Within HSE06 hybrid DFT, interstitial Ru in 4H-SiC [P63mc] (net spin 0 μB at charge 0 and 1 μB at charge -1) (remark: one charge is never the lowest (negative U); such energies were too low in their lab check) is found to have a classical (Franck-Condon) emission energy for radiative electron capture at charge 0 of 0.18 eV, a vertical electron photoionization energy of the defect in charge state -1 of 1.52 eV, a vertical luminescence energy for valence-band hole capture, initial defect charge -1 of 1.62 eV and a vertical hole photoionization energy of the defect in charge state 0 of 2.96 eV. Substitutional selenium paired with substitutional sulfur in silicon (total magnetic moment 0 μB for q = +2 and 1 μB for q = +1) was studied in r2SCAN meta-GGA (remark: such energies were too low in their lab check), where its classical (Franck-Condon) emission energy for radiative electron capture at charge +2 equals 0.33 eV, its vertical electron photoionization energy of the defect in charge state +1 equals 0.37 eV, its vertical luminescence energy for valence-band hole capture, initial defect charge +1 equals 0.41 eV and its vertical hole photoionization energy of the defect in charge state +2 equals 0.45 eV.